Compound & System & Functional & Remark & Result \\
\hline
amorphous Si2N2O surface terminated with 1.7 NH2, 3.4 OH and 3.4 NH groups per nm² & reaction O-[C3H9Si]* + Ru(EtCp)2 → O-Ru(EtCp)* + [C3H9Si]EtCp (Ru(EtCp)2 = bis(ethylcyclopentadienyl)ruthenium) at a full inhibitor layer of (dimethylamino)trimethylsilane (bound by SiMe3(NMe2) + H* → SiC3H9* + C2H7N; 2.5 per nm²), 1.18 nm² cell, gas at 10 Pa & transition-state theory on optB88-vdW//r2SCAN+rVV10 & not checked against measurements; from a constrained structure, not a true saddle; its edge-sharing tetrahedra may be unusually reactive; one patch of a glass that a learned potential made; the final products' energy is unknown; the slab has a lower form; with estimated vibrations & log10 of the net rate per site in s⁻¹, ignoring competing reactions (150 °C) -55.7; log10 of the net rate per site in s⁻¹, ignoring competing reactions (250 °C) -45.4; log10 of the net rate per site in s⁻¹, ignoring competing reactions (350 °C) -38.3 \\
clean Mo(110) surface & MoO2Cl2 adsorbed on a full inhibitor layer of benzoic acid (bound by PhCOOH → C7H5O2* + ½ H2; 2.0 per nm²), 1.54 nm² cell & optB88-vdW//r2SCAN+rVV10 & not checked against measurements & molecular adsorption energy (negative if bound) -1.91 eV \\
amorphous HfO2 surface bearing 6.7 OH groups per nm² & tetraisopropoxohafnium adsorbed on a full inhibitor layer of aniline (bound by aniline + OH* → C6H6N* + H2O; 4.2 per nm²), 1.19 nm² cell & HSE06-D3(BJ)//r2SCAN+rVV10 & not checked against measurements; crowded by its periodic images; one patch of a glass that a learned potential made & molecular adsorption energy (negative if bound) -1.05 eV \\
bare CoSi2(111), ending in a Si-Co-Si trilayer & reaction MoO2Cl2 → MoO2Cl* + Cl* at a full inhibitor layer of (dimethylamino)trimethylsilane (bound by SiMe3(NMe2) → SiC5H14N* + H*; 2.7 per nm²), less one molecule per cell,, 1.10 nm² cell, gas at 10 Pa & transition-state theory on r2SCAN+rVV10 & not checked against measurements; from a constrained structure, not a true saddle; with estimated vibrations & log10 of the reverse rate constant in s⁻¹ (400 °C) 10.0; log10 of the forward rate per site in s⁻¹, ignoring the reverse reaction (400 °C) 4.2 \\
TiN(100) (clean surface) & MoCl5 adsorbed on a full inhibitor layer of phenylphosphonic acid (bound by PhPO3H2 → PC6H6O3* + ½ H2; 4.5 per nm²), 1.78 nm² cell & r2SCAN+rVV10 & not checked against measurements; the adsorbed precursor is ionized, so this holds only at about one per cell & molecular adsorption energy (negative if bound) -1.94 eV \\
clean Ru(0001) surface & reaction Hf(NMe2)4 → C8H23HfN4* + H* (by C-H scission; Hf(NMe2)4 = tetrakis(dimethylamido)hafnium) at a full inhibitor layer of p-toluidine (bound by toluidine → C7H8N* + ½ H2; 1.9 per nm²), less one molecule per cell,, 1.57 nm² cell, gas at 10 Pa & transition-state theory on rev-vdW-DF2//r2SCAN+rVV10 & not checked against measurements; with estimated vibrations & Arrhenius activation energy of the reaction from the adsorbed state (250 °C) 0.25 eV; log10 of the rate constant of the reaction from the adsorbed state in s⁻¹ (250 °C) 10.7; log10 of the reverse rate constant in s⁻¹ (250 °C) 5.7; log10 of the reaction probability per collision (250 °C) 0.0 \\
clean Cu(111) surface & bis(diethylamino)silane adsorbed on a full inhibitor layer of butanethiol (bound by BuSH → C4H9S* + ½ H2; 6.1 per nm²), less one molecule per cell,, 1.48 nm² cell & r2SCAN+rVV10 & - & shortest distance from the molecule's H to an inhibitor's H 2.23 Å; height of the precursor's Si above the undisturbed layer's top heavy atom 1.7 Å; net Bader charge of the adsorbed molecule 0.01 e \\
amorphous SiO2 surface bearing 4.1 OH groups per nm² & reaction C10H23OSi* + H* → C10H24OSi at a full inhibitor layer of (dimethylamino)dimethyl(octyl)silane (bound by SiMe2(nOct)(NMe2) + H* → SiC10H23* + C2H7N; 2.8 per nm²), 1.45 nm² cell & transition-state theory on HSE06-D3(BJ)//r2SCAN+rVV10 & r2SCAN+rVV10 missed its lab check on layers' densities and losses; one patch of a glass that a learned potential made; the slab has a lower form; with estimated vibrations & Arrhenius activation energy of desorption of the gaseous product (250 °C) 1.12 eV; log10 of the rate constant of desorption of the gaseous product in s⁻¹ (250 °C) 8.6 \\
β-Si3N4(0001) with 6.0 OH and 6.0 NH per nm², carrying the product of O-H* + Mo(NtBu)2(NMe2)2 → O-Mo(NtBu)2(NMe2)* + HNMe2 & reaction Mo(NtBu)2(NMe2)* + H2 → MoH(NtBu)(NHtBu)(NMe2)*, 1.50 nm² cell & HSE06-D3(BJ)//r2SCAN+rVV10 & not checked against measurements; the precursor's own reaction is doubtful; the slab has a lower form & reaction energy (from the separated reactants to the adsorbed products) -0.07 eV \\
O-Ru(C5H5)*-bearing amorphous Al2O3 (7.2 OH per nm²) from O-H* + Ru(C5H5)2 → O-Ru(C5H5)* + C5H6 & reaction Ru(C5H5)* + H2 → RuH(C5H5)* + H* (with that H on an atom that held the fragment), 1.11 nm² cell, gas at 10 Pa & transition-state theory on rev-vdW-DF2//r2SCAN+rVV10 & not checked against measurements; a bond of the adsorbed molecule is much longer than in the gas; one patch of a glass that a learned potential made; the product can fall back, so it assumes a further step that takes 1 s; the slab has a lower form & log10 of the net rate per site in s⁻¹, ignoring competing reactions (150 °C) -15.3; log10 of the net rate per site in s⁻¹, ignoring competing reactions (250 °C) -14.4; log10 of the net rate per site in s⁻¹, ignoring competing reactions (350 °C) -13.8; log10 of the net rate per site in s⁻¹, ignoring competing reactions (450 °C) -13.4 \\
bare W(110) & reaction [C4H7O]* + Mo(cht)(CO)3 → [C4H7O]Mo(cht)(CO)2* + CO (Mo(cht)(CO)3 = tricarbonyl(cycloheptatriene)molybdenum) at a full inhibitor layer of butanal (bound by butanal → C4H7O* + ½ H2; 4.0 per nm²), 1.48 nm² cell, gas at 10 Pa & transition-state theory on optB88-vdW//r2SCAN+rVV10 & not checked against measurements; a spectator ligand has slipped on or left its metal; an unconfirmed saddle; the separated products may be too high; the top may be a constrained point on the way into the layer; with estimated vibrations & log10 of the net rate per site in s⁻¹, ignoring competing reactions (150 °C) -24.4; log10 of the net rate per site in s⁻¹, ignoring competing reactions (250 °C) -20.7; log10 of the net rate per site in s⁻¹, ignoring competing reactions (350 °C) -18.1 \\
a-MoO3 surface (4.1 OH nm⁻²) representing the native oxide of molybdenum & MoO2Cl2 adsorbed on a full inhibitor layer of pyridine (bound by pyridine → C5H4N* + H*; 2.0 per nm²), less one molecule per cell,, 1.46 nm² cell, gas at 10 Pa & transition-state theory on r2SCAN+rVV10 & not checked against measurements; a better pose may have been missed; its electronic state is in doubt; one patch of a glass that a learned potential made; with estimated vibrations & log10 of the equilibrium fractional coverage by the intact molecule, ignoring reactions (400 °C) -5.3 \\